First-principles data

crystal & case & theory & remark & result \\
\hline
non-crystalline In–Ga–Zn oxide with [In]:[Ga]:[Zn] = 2:1:3 & Zn atom (neighbours O at 1.95, 1.98 and 2.02 Å; H at 1.75 Å; nearest metal Zn at 3.11 Å; 1.75 Å from the defect) at interstitial H (charge -1; as H on metal; nearest metals Zn at 1.7 Å, In at 1.9 Å, Zn at 2.9 Å, Zn at 3.4 Å and Ga at 3.5 Å) & HSE06 ΔSCF on r2SCAN geometries & not checked against measurements; a learned potential made the glass; usually not the lowest form at this charge; includes a lasting rearrangement of the glass; without the cell's charged background, about 0.2 eV higher per unit of positive charge & core-electron binding energy shift ΔCEBE of Zn 2p from the Zn mean in the defect-free film 0.66 eV \\
amorphous In-Zn oxide (In:Zn = 1:1) & Zn atom (neighbours O at 2.08, 2.09, 2.10 and 2.20 Å; H at 1.70 Å; nearest metal Zn at 2.82 Å; 1.7 Å from the defect) at interstitial H (charge -1; as H on metal; nearest metals Zn at 1.7 Å, Zn at 1.8 Å, Zn at 2.8 Å, Zn at 3.1 Å and In at 3.5 Å) & LAK ΔSCF on r2SCAN geometries & not checked against measurements; a learned potential made the glass; usually not the lowest form at this charge; without the cell's charged background, about 0.2 eV higher per unit of positive charge & core-electron binding energy shift ΔCEBE of Zn 2p from the Zn mean in the defect-free film -0.12 eV \\
amorphous InGaZnO4 (cooled at 3 K/ps) & Zn atom (with a share of the trapped electrons; neighbours O at 2.06 and 2.08 Å; nearest metal Zn at 2.53 Å; 1.34 Å from the defect) at an O vacancy with one H 3.4 Å away (charge -1; as H on metal; the missing O was bonded to 2 Ga and 2 Zn; the metals nearest to the vacant site are Zn at 1.3 Å, Zn at 1.6 Å, Ga at 2.3 Å, In at 2.8 Å and Ga at 3.2 Å) & r2SCAN ΔSCF & not checked against measurements; a learned potential made the glass; it may ionize in a larger cell; metals trap two of the electrons, and in HSE06 such forms are almost never as stable as charge +1; without the cell's charged background, about 0.2 eV higher per unit of positive charge & core-electron binding energy shift ΔCEBE of Zn 2p from the Zn mean in the defect-free film 0.01 eV \\
Ga-Zn-O in the amorphous phase (Ga:Zn at. ratio 1:1) & Zn atom (neighbours O at 1.94, 1.96, 1.96 and 1.96 Å; nearest metal Ga at 3.11 Å; 3.59 Å from the defect) at an O vacancy (charge +2; the missing O was bonded to 2 Ga and 1 Zn; nearest metals Ga at 2.0 Å, Ga at 2.1 Å, Zn at 2.1 Å, Ga at 2.2 Å and Ga at 3.2 Å) & r2SCAN ΔSCF & not checked against measurements; a learned potential made the glass; includes a lasting rearrangement of the glass; without the cell's charged background, about 0.2 eV higher per unit of positive charge & core-electron binding energy shift ΔCEBE of Zn 2p from the Zn mean in the defect-free film -0.59 eV \\
a-Al$_2$O$_3$-coated a-InGaZn$_4$O$_7$ & Zn atom (bonded to 3 O at 1.91 to 1.97 Å and 1 F at 2.07 Å; bonded to the added F; 1.5 Å into the amorphous InGaZn4O7 from the interface) at an O vacancy with added F (charge +1; 0.3 Å into the amorphous Al2O3 from the interface) in a stack & HSE06 ΔSCF & atoms' shifts narrowly missed their lab check; one small model of the interface & Zn 2p core-level shift with respect to the mean binding energy in the interior of a-InGaZn$_4$O$_7$ without the defect 0.77 eV \\
non-crystalline In–Ga–Zn oxide with [In]:[Ga]:[Zn] = 2:3:1 & Zn atom (with a share of the trapped electrons; neighbours O at 1.96 and 2.02 Å; H at 1.84 Å; nearest metal Ga at 2.46 Å; 1.58 Å from the defect) at an O vacancy holding one H (charge -1; as H on metal; the missing O was bonded to 1 In, 2 Ga and 1 Zn; nearest metals Zn at 1.6 Å, Ga at 2.0 Å, Ga at 2.1 Å, In at 2.5 Å and Ga at 2.9 Å) & LAK ΔSCF on r2SCAN geometries & not checked against measurements; a learned potential made the glass; it may ionize in a larger cell; metals trap two of the electrons, and in HSE06 such forms are almost never as stable as charge +1; without the cell's charged background, about 0.2 eV higher per unit of positive charge & core-electron binding energy shift ΔCEBE of Zn 2p from the Zn mean in the defect-free film 0.19 eV \\
non-crystalline In–Ga–Zn oxide with [In]:[Ga]:[Zn] = 1:3:2 & nearest metal to an H on metal at an O vacancy holding one H (charge +1) & HSE06 ΔSCF on r2SCAN geometries & not checked against measurements; a learned potential made the glass; without the cell's charged background, about 0.2 eV higher per unit of positive charge & ΔE$_B$(Zn 2p) relative to the Zn average in the defect-free film (mean of 4 sites where the atom is Zn) 0.36 eV; min. ΔBE(Zn 2p) (4 Zn sites, vs. mean Zn BE of the defect-free film) 0.22 eV; Zn 2p chemical shift with respect to the average Zn 2p binding energy in the defect-free film, highest of 4 sites where that atom is zinc 0.56 eV \\
amorphous In-Zn oxide (In:Zn = 1:2) & Zn atom (with a share of the trapped electrons; neighbours O at 1.95, 1.99 and 2.08 Å; nearest metal Zn at 2.48 Å; 1.68 Å from the defect) at an O vacancy (charge 0; the missing O was bonded to 4 Zn; nearest metals Zn at 1.6 Å, Zn at 1.7 Å, Zn at 1.8 Å, Zn at 2.4 Å and Zn at 3.4 Å) & r2SCAN ΔSCF & not checked against measurements; a learned potential made the glass & core-electron binding energy shift ΔCEBE of Zn 2p from the Zn mean in the defect-free film -0.07 eV \\